r²SCAN+rVV10 gives a C atom (bonded to 3 F and C; one of 2 alike) of intact adsorbed hexafluoroacetylacetone (enol) on pristine copper (100) substrate (areal coverage of 0.99 per square nanometer) a d_C-F of 1.35 Å, a bonded C–C distance of 1.51 Å and a height z (z = 0 at the top heavy atom of the adsorbate-free surface) of 2.9 Å.